Q: What does DFT (r2SCAN) give for GaSnSr (No. 194)?
A: The density of states at the Fermi level with spin-orbit coupling is 0.18 per eV per atom.

Task: estimate the DFT (r2SCAN) result for AlCo6Hf5 (No. 71).
Answer: density of states at the Fermi level with spin-orbit coupling 0.32 per eV per atom and cohesive energy including spin-orbit coupling 5.56 eV/atom

Task: estimate the DFT (r2SCAN) result for Ag2Au3Pt2 (No. 12).
Answer: density of states at the Fermi level with spin-orbit coupling 0.39 per eV per atom

Task: estimate the DFT (r2SCAN) result for Hf2N4ScTi (No. 10).
Answer: density of states at the Fermi level with spin-orbit coupling 0.30 per eV per atom and cohesive energy including spin-orbit coupling 6.97 eV/atom

Task: estimate the DFT (r2SCAN) result for AuCu3Zn2 (No. 15).
Answer: density of states at the Fermi level with spin-orbit coupling 0.33 per eV per atom

Task: estimate the DFT (r2SCAN) result for Ca2Cu3Ge4Pt (No. 115).
Answer: density of states at the Fermi level with spin-orbit coupling 0.41 per eV per atom

Q: What does DFT (r2SCAN) give for AuBa6P (No. 163)?
A: The density of states at the Fermi level with spin-orbit coupling is 0.44 per eV per atom.

Task: estimate the DFT (r2SCAN) result for Pt4Rh2W (No. 12).
Answer: density of states at the Fermi level with spin-orbit coupling 0.71 per eV per atom and cohesive energy including spin-orbit coupling 5.74 eV/atom

Q: What does DFT (r2SCAN) give for AgLa2Pd4Sn3 (No. 115)?
A: The density of states at the Fermi level with spin-orbit coupling is 0.59 per eV per atom.

Task: estimate the DFT (r2SCAN) result for Au5Mn3 (No. 12).
Answer: density of states at the Fermi level with spin-orbit coupling 0.33 per eV per atom

Task: estimate the r²SCAN+rVV10 result for rock-salt neptunium monotelluride.
Answer: density of states at the Fermi level with spin-orbit coupling 0.73 per eV per atom

Task: estimate the DFT (r2SCAN) result for AuNSc3 (No. 221).
Answer: density of states at the Fermi level with spin-orbit coupling 1.21 per eV per atom

Q: What does DFT (r2SCAN) give for Co5Fe2Pt5 (No. 12)?
A: The density of states at the Fermi level with spin-orbit coupling is 0.65 per eV per atom and the cohesive energy including spin-orbit coupling is 4.98 eV/atom.

Q: What does DFT (r2SCAN) give for Pd12Sn3Ta (No. 123)?
A: The density of states at the Fermi level with spin-orbit coupling is 0.17 per eV per atom.

Q: What does r²SCAN+rVV10 give for AsSSn3Te (No. 11)?
A: The density of states at the Fermi level with spin-orbit coupling is 0.31 per eV per atom.

Task: estimate the DFT (r2SCAN) result for AuIr2La6Rh (No. 146).
Answer: density of states at the Fermi level with spin-orbit coupling 0.66 per eV per atom

Task: estimate the DFT (r2SCAN) result for Mn4Pd5Pt (No. 12).
Answer: density of states at the Fermi level with spin-orbit coupling 0.35 per eV per atom

Task: estimate the r²SCAN+rVV10 result for BaBiPt2Sb (No. 11).
Answer: density of states at the Fermi level with spin-orbit coupling 0.53 per eV per atom

Task: estimate the DFT (r2SCAN) result for AlScTa (No. 129).
Answer: density of states at the Fermi level with spin-orbit coupling 0.52 per eV per atom and cohesive energy including spin-orbit coupling 5.28 eV/atom

Q: What does DFT (r2SCAN) give for B3ScTa (No. 63)?
A: The density of states at the Fermi level with spin-orbit coupling is 0.27 per eV per atom and the cohesive energy including spin-orbit coupling is 6.91 eV/atom.

Task: estimate the DFT (r2SCAN) result for PdPtAu2 (R3m).
Answer: density of states at the Fermi level with spin-orbit coupling 0.53 per eV per atom

Q: What does DFT (r2SCAN) give for AgBr2F4Pt (No. 12)?
A: The density of states at the Fermi level with spin-orbit coupling is 0.39 per eV per atom.

Q: What does DFT (r2SCAN) give for Cu3Pd4Pt2 (No. 12)?
A: The density of states at the Fermi level with spin-orbit coupling is 1.02 per eV per atom.

Task: estimate the r²SCAN+rVV10 result for SbSe3Sn2 (No. 71).
Answer: density of states at the Fermi level with spin-orbit coupling 0.31 per eV per atom